DFT results

Co3IrPt8 [C2/m] was studied in DFT-PBEsol, where its E_form equals 0.0 eV atom⁻¹.